DFT results

Formula; System; Method; Remark; Result
benzaldehyde adsorbed on bare Mo(110); intact molecule, surface coverage 0.89 nm^-2; r²SCAN+rVV10; -; "shortest bond from adsorbate C to surface Mo 2.17 Å; shortest bond from adsorbate O to surface Mo 1.99 Å; largest change in C-O bond length on adsorption 0.150 Å; largest change in C-C bond length on adsorption 0.064 Å; largest change in C-H bond length on adsorption 0.019 Å"
2,2,6,6-tetramethyl-3,5-heptanedione (enol) adsorbed on bare β-Mo2N(001); coverage 0.69 per nm², intact; r²SCAN+rVV10; the surface is metastable, as it has a lower form; "shortest bond from adsorbate C to surface Mo 2.28 Å; shortest bond from adsorbate O to surface Mo 2.04 Å; largest change in C-O bond length on adsorption 0.170 Å; largest change in C-C bond length on adsorption 0.079 Å; largest change in O-H bond length on adsorption -0.025 Å"